Computed values

Within rev-vdW-DF2, AuBiO<sub>2</sub> in No. 11 is found to have an avg. NN distance at the Au site (2 neighbors) of 2.031 Å.